Calculated properties

splitting of the Ge-Ge bond by aqueous F⁻ in the GeH(GeH3)(OH)-GeH3 cluster representing germanium, 1 M etchant, 3 more waters treated explicitly, associative channel, distinct from the lowest-lying path found
functional: ωB97M-V/C-PCM//B3LYP-D4
remark: this method missed its lab check; rough, as a constrained structure stands in for a saddle; ωB97M-V's barriers for Ge and SiGe are far above those from measured etch rates
largest free energy barrier at 25 °C measured from the reactants or any preceding minimum: 115.1 kJ mol⁻¹

5-layer stack of InSe in AbbA BccB AbbA BccB AbbA stacking, stacking sequence read from the bottom up, capital letters denote anions
functional: DFT-LDA
remark: not checked against measurements
mean on-site electrostatic potential of layer 2 with respect to that of layer 1 (layers labeled from the bottom): 3.6 mV
mean on-site electrostatic potential of layer 3 with respect to that of layer 2 (layers labeled from the bottom): 21.4 mV
mean on-site electrostatic potential of layer 4 with respect to that of layer 3 (layers labeled from the bottom): -21.4 mV
mean on-site electrostatic potential of layer 5 with respect to that of layer 4 (layers labeled from the bottom): -3.6 mV

amorphous Si3N4 surface with 4.3 NH2 nm⁻² and 4.3 NH nm⁻², reaction [CHO2]* + Hf(NMe2)4 → NMe2* + [CHO2]Hf(NMe2)3 (Hf(NMe2)4 = tetrakis(dimethylamido)hafnium) at a full inhibitor layer of HCOOH (bound by HCOOH + NH2* → CHO2* + NH3; 4.3 per nm²), in-plane cell area 1.16 nm²
functional: HSE06-D3(BJ)//r²SCAN+rVV10
remark: not checked against measurements; its edge-sharing tetrahedra may be unusually reactive; one patch of a glass that a learned potential made; other bonds change too; the slab has a lower form
energy of the adsorbed products relative to the separated reactants: -2.01 eV
reaction energy between isolated reactants and isolated products: -0.50 eV

MoH2Cp2 adsorbed on Si-terminated tetragonal MoSi2(112)
functional: optB88-vdW//rev-vdW-DF2
remark: the same calculation in rev-vdW-DF2 missed its lab check on binding energies; some starts fell apart, so it may be short-lived
G_ads (harmonic), 10 Pa, 200 °C: -0.05 eV
G_ads (harmonic), 10 Pa, 300 °C: 0.22 eV
G_ads (harmonic), 10 Pa, 400 °C: 0.48 eV

amorphous InGaZnO4 (cooled at 3 K/ps), Zn atom (bonded to 4 O at 1.92 to 1.98 Å), defect-free, quenched sample 1
functional: HSE06 on r²SCAN geometries
remark: such values missed their lab check; a learned potential made the glass
⁶⁷Zn NQCC (C_Q): -16.5 MHz

diamond cubic Si in Fd-3m, Bi on Si's site, charge +1
functional: r2SCAN meta-GGA
on-site IFC of Bi (isotropic): 12.2 eV/Å²

a-InGaZnO (In:Ga:Zn = 3:1:1), O atom (neighbours Ga at 1.84 Å (which has 4 O), In at 2.08 Å (5 O), In at 2.16 Å (6 O)), quenched structure 4, no defects, broadening of 1 eV, energy axis shifted so the ZnO peak matches experiment
functional: LAK with a full core hole on r²SCAN geometries
remark: not checked against measurements; a learned potential made the glass
O K-edge XAS peak cross-section (1st of 2 peaks): 0.93 Mb
X-ray absorption cross-section σ at the 2nd of 2 O K-edge peaks: 0.74 Mb

CH3NH adsorbed on the Ru (10-15) facet
functional: r²SCAN+rVV10//rev-vdW-DF2
remark: the same calculation in rev-vdW-DF2 missed its lab check
formation energy (gas-phase references: CH4, NH3, H2): -0.40 eV

ZrCu2Zn in Fm-3m, r2SCAN structure
functional: LAK
ballistic-limit conductance per cross-sectional area, current crossing the (001) plane: 0.461 ×10¹⁵ S/m²
ballistic-limit conductance per cross-sectional area, current crossing the (110) plane: 0.486 ×10¹⁵ S/m²
ballistic-limit conductance per cross-sectional area, current crossing the (111) plane: 0.504 ×10¹⁵ S/m²

gaseous BEt2, name: diethylboron
functional: ωB97M-V//ωB97X-D3(BJ)
adiabatic ionisation energy: 5.74 eV

methylated amorphous SiO2 with 2.8 Si-CH3/nm² and 1.4 OH/nm² (model of SiOCH), reaction PhCOOH → C7H5O2* + H* (by O-H scission, opening one of the surface's Si-O bonds; PhCOOH = benzoic acid), in-plane cell area 1.45 nm²
functional: r²SCAN+rVV10
remark: not checked against measurements; one patch of a glass that a learned potential made; the slab may have a lower form
energy of the adsorbed products relative to the separated reactants: 0.01 eV

Lu-doped InGaZnO4 (R3m, 6.25% of Zn sites, 7.7×10²⁰ cm⁻³), Ga and Zn each in their own layers, periodic dopant array in the neutral charge state, lattice constrained to that of the undoped crystal (r2SCAN)
functional: r2SCAN meta-GGA
remark: not checked against measurements
average relative lattice constant change expected on relaxing the supercell: 0.294 %
lattice strain parallel to c on releasing the cell constraint: 0.443 %
strain normal to the c axis if the cell were allowed to relax: 0.219 %
Δa/a per unit doping concentration: 3.83 Å³
computed band gap change due to dopant-induced lattice strain alone: -0.038 eV

HCOOH adsorbate on a substrate-free WSe2 monolayer, 0.66 intact molecules per nm²
functional: RPBE-D3//r²SCAN+rVV10
remark: not checked against measurements
adsorbate binding energy Eb (more negative = stronger binding): -0.24 eV

S substituting for Si at the coincidence interface of tetragonal MoSi2(110) with Si-terminated 3C-SiC(111), one impurity atom per 0.71 nm², near-coincidence match of 4:9 surface cells, in-plane rotation 0.1°, misfit accommodated by straining SiC -2% and -2.3%
functional: DFT (PBEsol)
remark: not checked against measurements; an idealized interface, with no sites tried inside the SiC
minimum segregation energy over all sites, relative to a substitutional site in bulk MoSi2 (negative if bound): -1.84 eV

non-crystalline In-Ga oxide of metal composition In:Ga = 3:1, O atom (bonded to 2 In and 1 Ga; to 3 In and 1 Ga without the defect; 1.79 Å from the defect) at an O vacancy (charge +2; the missing O was bonded to 3 In; nearest metals In at 2.3 Å, In at 2.5 Å, In at 2.6 Å, In at 2.6 Å and Ga at 3.5 Å)
functional: r2SCAN meta-GGA
remark: not checked against measurements; a learned potential made the glass; without the cell's charged background, about 0.2 eV higher per unit of positive charge; with the core hole its sign may differ
O 1s binding energy shift without final-state effects, relative to the O average in the defect-free film: 0.09 eV
initial-state O 1s core-level shift (CLS) from the same atom's binding energy in the pristine structure: -0.07 eV

gaseous Rh(OMe)2⁻, triplet, rearranged, anion of: dimethoxorhodium
functional: ωB97M-V//ωB97X-D3(BJ)
E(singlet) − E(triplet): 0.38 eV

the gas-phase ligand exchange ScCl3 + SiH2Cl2 → ScHCl2 + SiHCl3
functional: PBE0-D3(BJ)//ωB97X-D3(BJ)
remark: not checked against measurements
ΔHTS (298 K, singlet, step 1 of 2, vs. separated reactants): 36.1 kJ mol⁻¹

aqueous species SbCl5²⁻, square pyramidal, singlet
functional: ωB97M-V/SMD//B3LYP-D4 with no outer waters
energy of the highest occupied molecular orbital: -8.159 eV
energy of the lowest unoccupied molecular orbital (which may be diffuse): 0.430 eV
ΔG_solv (implicit solvent): -665.5 kJ mol⁻¹
electric dipole moment μ (centre-of-mass origin): 1.49 D

polar orthorhombic (Pca21) Hf0.5Zr0.5O2 with Ga on 6.25% of the cation sites and compensating vacancies on 1.56% of the O sites, (001) film, -2% biaxial strain, Hf15Zr15Ga2O63 SQS cell, homogeneous polarization switching via the tetragonal phase
functional: r²SCAN+rVV10
average anion displacement during polarization switching, measured against the cations: 0.528 angstrom
Z* of an anion averaged over its travel: -2.04 e

amorphous HfO2 with 6.7×10¹⁴ OH/cm², reaction [C4H4N]* + HfCp(NMe2)3 → NMe2* + [C4H4N]Hf(C5H5)(NMe2)2 (HfCp(NMe2)3 = (cyclopentadienyl)tris(dimethylamido)hafnium) at a full inhibitor layer of pyrrole (bound by pyrrole + OH* → C4H4N* + H2O; 3.3 per nm²), less one molecule per cell,, in-plane cell area 1.19 nm²
functional: HSE06-D3(BJ)//r²SCAN+rVV10
remark: not checked against measurements; one patch of a glass that a learned potential made
energy of the adsorbed products relative to the separated reactants: -1.36 eV
reaction energy between isolated reactants and isolated products: -0.05 eV

HCl bound to the Si-terminated (210) face of TiSi (unit cell with b < c < a)
functional: RPBE//rev-vdW-DF2
remark: the same calculation in rev-vdW-DF2 missed its lab check
adsorption energy ΔE_ads (exothermic negative): -0.07 eV

wurtzite-type Al0.75Sc0.25N doped with hafnium on 4.17% of the cation sites and carbon on 4.17% of the anion sites, 0 GPa, Al34Sc12Hf2C2N46 quasirandom supercell, single configuration
functional: DFT-LDA
remark: not checked against measurements
unit-cell edge length a: 3.239 angstrom
lattice parameter c: 4.912 angstrom

the aqueous equilibrium [Co(H2O)6]³⁺ + H3SiO4⁻ ⇌ [Co(H3SiO4)(H2O)5]²⁺ + H2O, ligand, in any protonation state: silicate
functional: PBE0-D3(BJ)/SMD//B3LYP-D4 with 12 explicit outer waters
remark: the same calculation in ωB97M-V/SMD missed its lab check; the method's mean absolute error on like measurements is 2.2 log units
log K for binding at 25 °C: 6.0

alpha-AlF3(11-20), ligand transfer F* + TiCl4 → Cl* + TiFCl3, which hands Cl to a top Al atom (originally bonded to 5 F), 1.39 nm² slab cell
functional: HSE06-D3(BJ)//r²SCAN+rVV10
remark: not checked against measurements
ΔE (separated reactants → separated products): 0.04 eV
reaction energy from the separated reactants to the adsorbed products, before desorption: -1.46 eV
desorption energy of the volatile product: 1.50 eV